m-HfO2, defect pair of In on the Hf site and S on the O site, charge 0, spin 1/2, on the O site with 3 Hf at a mean 2.08 Å, about C1 symmetry, nucleus: Hf with 6 O at 2.04 to 2.22 Å and 1 S at 2.84 Å, 2.84 Å from the atom with the most spin; r2SCAN on HSE06 geometries (remark: this charge is never the stable one; the isotropic part lacks core polarization); isotropic hyperfine coupling constant of ¹⁷⁷Hf 8.97 MHz; ¹⁷⁷Hf anisotropic hyperfine parameter b (A∥ = a + 2b) 3.63 MHz
tetragonal ZrO2, Si on the O site, dopant-favourable growth limit, (Δμ_Si, Δμ_O) = (-0.1, -4.64) eV with respect to the elements; r2SCAN with HSE06 band edges (remark: not checked against measurements); formation energy in the +2 charge state with the Fermi level at the valence band maximum -2.37 eV
first intermediate in the aqueous cleavage of the Si-Si bond of SiH-Si at a corner of a ten-atom cage cut from silicon and capped with H, as on a (111) face (a cluster model of silicon) by NH2O⁻, 3 further explicit waters, etchant at 1 mol/L, associative path; at this point: adduct; ωB97M-V/SMD//B3LYP-D4; WBI of the Si–Si bond to the leaving group 0.93; intrinsic atomic orbital (IAO) charge on the Si center 0.39 e; IAO-derived partial atomic charge on the Si being displaced 0.19 e; Si-O WBO (newly formed bond) 0.39
α-cristobalite SiO2(101) with 4.9 single silanols per nm², band of the rock of CH3 bonded to In (the lower in wavenumber of 2 such; 2 modes per cell) at the reacting site after the step Hf-O-H* + InMe3 → Hf-O-InMe2* + CH4 (earlier: HfCl4 binds at O-H and loses Cl as HCl, then H2O replaces the grafted group's Cl with OH, releasing HCl (three times)), 1.6 nm² cell; PBEsol (remark: such values missed their lab check in r2SCAN+rVV10; noisy force constants; the product may have lower forms; less sure, as it couples to atoms that were held); intensity-weighted band centre (harmonic) 677 cm^-1